Computed values

Calculations on Br2 Cd1 Cl2 K2 [C2/m, #12] (-2.25% biaxial strain parallel to (001), zero out-of-plane strain) with DD-r2SCANH yield a computed smallest direct gap of 6.672 eV. Calculations on H4 O1 Y2 [R-3m, #166] with PBEsol (remark: doubtful) yield a mean high-frequency relative permittivity of 7.947 and a long-wavelength refractive index n$_{∞}$ averaged over polarisation directions of 2.819. With r2SCAN, we obtain for LiAuCl2 [I-42d] a computed smallest direct gap of 1.491 eV. With r2SCAN+D3(BJ)-ATM, we obtain for Ca3 Cd1 O4 [Pmmm, #47] (-1.5% biaxial strain parallel to (001), zero out-of-plane strain) a minimum optical phonon frequency ω$_{min}$ at the Γ point (imaginary modes negative) of 117.3 1/cm, a mean high-frequency relative permittivity of 3.918 and a long-wavelength refractive index n$_{∞}$ averaged over polarisation directions of 1.979. Calculations on Al1 Cu3 [Pmm2, #25] with r2SCAN yield an electronic density of states near the Fermi level (within about 0.2 eV) of 0.267 states/eV per atom, a mean Fermi speed of 9.504 10⁵ m/s, a Drude plasma energy ħω_p averaged over directions of 7.732 eV and a direction-averaged resistivity scaling figure of merit (ρ$_{0λ}$) of 8.578 10⁻¹⁶ Ω m². With HSE06, we obtain for Ba1 Cs2 O4 Pt1 [I-4m2, #119] a minimum optical phonon frequency ω$_{min}$ at the Γ point (imaginary modes negative) of -108.1 1/cm. With HSE06, we obtain for Ca2 La1 O6 Ta1 [R-3, #148] (pressurized to 5 GPa) an average volume per atom of 14 A^3/atom. With PET-OMAD-S (machine-learned potential), we obtain for B2 ruthenium monosilicide (under +3.38% shear between [110] and [001]) a minimum optical phonon frequency ω$_{min}$ at the Γ point (imaginary modes negative) of 200.2 1/cm.